Computed values

| compound | symmetry | theory | result | measured |
|---|---|---|---|---|
| Nb2Rh2In | I4/mmm | r2SCAN meta-GGA | mass per unit volume 9.991 g cm⁻³; average nearest-neighbour interatomic distance 2.722 Å; lattice constant a 3.229 Å; unit-cell parameter c 16.15 Å; average nearest-neighbor distance at the 14-coordinate Nb site 2.963 Å | - |
| BeCu2SiTeSe3 | Pm | DFT (PBEsol) | mass per unit volume 5.255 g cm⁻³; average nearest-neighbour interatomic distance 2.303 Å; lattice constant a 6.708 Å; unit-cell parameter b 7.808 Å; unit-cell parameter c 6.750 Å; angle β between the conventional lattice vectors a and c 109.1 deg | - |
| BiMn2F9 | P-3m1 | r2SCAN meta-GGA | mass per unit volume 4.064 g cm⁻³; average nearest-neighbour interatomic distance 1.951 Å; lattice constant a 5.686 Å; unit-cell parameter c 7.147 Å; average nearest-neighbor distance at the 6-coordinate Mn site 1.929 Å | - |
| In4N2PAs | P3m1 | r2SCAN meta-GGA | mass per unit volume 5.880 g cm⁻³; average nearest-neighbour interatomic distance 2.287 Å; lattice constant a 3.865 Å; unit-cell parameter c 12.95 Å | - |
| SnTeS4 | P1 | HSE06+D3 | mass per unit volume 4.157 g cm⁻³; average nearest-neighbour interatomic distance 2.473 Å; lattice constant a 8.317 Å; unit-cell parameter b 8.435 Å; unit-cell parameter c 9.946 Å | - |
| ZnWO4 | I41/a | r2SCAN meta-GGA | mass per unit volume 7.762 g cm⁻³; average nearest-neighbour interatomic distance 1.851 Å; lattice constant a 4.835 Å; unit-cell parameter c 11.47 Å; average nearest-neighbor distance at the 4-coordinate W site 1.813 Å | ZnWO4 (P2/c): density = 7.87 g/cm³ |
| Ti4Ru3Cu | Fmmm | r2SCAN meta-GGA | mass per unit volume 8.023 g cm⁻³; average nearest-neighbour interatomic distance 2.652 Å; lattice constant a 6.140 Å; unit-cell parameter b 8.672 Å; unit-cell parameter c 17.36 Å | - |
| MnCo3 | P4/mmm | DFT (PBEsol) | mass per unit volume 8.815 g cm⁻³; average nearest-neighbour interatomic distance 2.413 Å | - |